{"compound": "trigonal AuCu₅Sn₆", "space_group": "P3̄1m, no. 162", "system": "(112̄0) slab, 7.2 Å thin film", "method": "BLYP", "WF [eV]": 3.76}
{"compound": "monoclinic Zr₈N₂O₃", "space_group": "C2/m, no. 12", "system": "(110) slab, 11.0 Å thin film", "method": "vdW-DF-cx", "WF [eV]": 2.55}
{"compound": "Rh3Ga", "system": "(111) film, about 13 Å thick", "method": "HSE12s", "WF [eV]": 4.90}
{"compound": "tetragonal Sc₂Pd₂Sn", "space_group": "P4/mbm, no. 127", "system": "(100) slab, 7.5 Å thin film", "method": "MS1", "WF [eV]": 3.53}
{"compound": "rhombohedral Zr₃VTe₈", "space_group": "R3̄m, no. 166", "system": "two-dimensional crystal, 2 layers thick", "method": "DFT-LDA", "WF [eV]": 5.23}
{"compound": "orthorhombic Sc₃Ir₂Cu", "space_group": "Cmmm, no. 65", "system": "(100) slab, 4.6 Å thin film", "method": "HSE06 hybrid DFT", "WF [eV]": 3.27}
{"compound": "Bi4Sb2S2Te7", "system": "Cd substituting for Bi (site 2 of 4) in a sheet, 12.5% Cd", "method": "HSE06 hybrid DFT", "remark": "doubtful", "WF [eV]": 5.74}
{"compound": "Hf₂TiIrO₈", "system": "(010) slab, t_film ≈ 10 Å, surface ∥ parent {110}_tet, S replacing the outermost O", "method": "TM", "WF [eV]": 5.68}